Calculated properties

* Ca2PdAgP2 in P-6m2, using the Ca2PdCuP2 cell parameters: DFT (PBEsol) room-temperature resistivity 14.0 μΩ-cm